{"compound": "TlFeF4", "space_group": "C2/c", "system": "transition: Néel", "method": "r²SCAN+U fit to orders", "Weiss constant from a fit to ordered spin states [K]": -307, "spin-wave bandwidth from exchange constants fitted to magnetic orderings [meV]": 31, "magnon velocity from energy mapping [km/s]": 12.4}
{"compound": "Fe3CrO6", "space_group": "Cmc21", "system": "transition: Curie", "method": "r²SCAN+U fit to orders", "Weiss constant from a fit to ordered spin states [K]": -1078}
{"compound": "CrO (chromous oxide)", "space_group": "C2/m", "system": "transition: Néel", "method": "r²SCAN+U fit to orders", "Weiss constant from a fit to ordered spin states [K]": -1166, "spin-wave bandwidth from exchange constants fitted to magnetic orderings [meV]": 105, "magnon velocity from energy mapping [km/s]": 38.7}
{"compound": "Li5Cr3O8", "space_group": "P1", "system": "transition: Curie", "method": "r²SCAN+U fit to orders", "Weiss constant from a fit to ordered spin states [K]": 186, "spin-wave bandwidth from exchange constants fitted to magnetic orderings [meV]": 93, "spin wave stiffness coefficient from exchange constants fitted to spin configurations [meV Å²]": 27}
{"compound": "TlCoCl3 (thallium cobalt trichloride)", "space_group": "Pnma", "system": "transition: Néel", "method": "r²SCAN+U+rVV10 fit to orders", "Weiss constant from a fit to ordered spin states [K]": -357, "spin-wave bandwidth from exchange constants fitted to magnetic orderings [meV]": 52, "magnon velocity from energy mapping [km/s]": 22.2}